Computed values

## ZrZnO₃ (No. 12)
MACE-MPA-0+D3(BJ) (machine-learned potential) results
shear modulus (Hill average): 58.66 GPa
Young's modulus (Hill average): 152.8 GPa

## Sb₂STe₂ (No. 160), two-dimensional (2D) nanosheet, 2-layer
PBE+D3 results
calculated smallest direct gap: 0.421 eV

## Mg8Te3SSe4 (R-3m)
DFT-PBEsol results
mean electron mass: 0.25 electron masses

## rock salt TaC (No. 225), neutral Ta vacancy, C-rich case, periodic cell with 32 atoms
DFT-PBEsol results
defect formation energy: 3.19 eV

## wurtzite SiC
DFT-PBE results
lattice constant a: 3.092 Å
lattice constant c: 5.074 Å
density: 3.170 g/cm³
mean distance to the nearest neighbour: 1.893 Å
mean distance from Si to its 4 nearest neighbours: 1.896 Å
experiment: a = 3.081, c = 5.037 Å (2H, 300 K), density 3.18 g/cm³ (α (2H), single crystal, whiskers)

## Ga₂In₂SSe₃ (No. 156), P replacing S, 1 of 4 replaced
PBE+D3 results
calculated widest gap near the Fermi level: 0.209 eV
calculated gap between filled and empty levels: 0.000 eV

## NbTaNa₂O₆(112̄0) slab (No. 148), 5.5 Å slab
DFT-PBE results
calculated band gap: 3.48 eV

## ZnMg₂O₃(001) slab (No. 71), 13.5 Å slab
PET-OMat-S (machine-learned potential) results
surface energy: 2.01 J/m²

## Cu₃InO₂ (No. 166)
MACE-MPA-0 (machine-learned potential) results
lowest optical phonon at the zone centre (negative if imaginary): 37.69 cm⁻¹

## Al₂Ru₄NbTi (No. 166), Zn replacing Al, 1 of 8 replaced
MACE-MPA-0 (machine-learned potential) results
substitution energy: 1.71 eV

## GaInS₃ (No. 12)
DFT (r2SCAN) results
energy of formation: -0.77 eV per atom

## NaHFCl (R3m), (11-20) surface, 8.1 Å film
DFT-PBE results
surface energy: 0.10 J/m²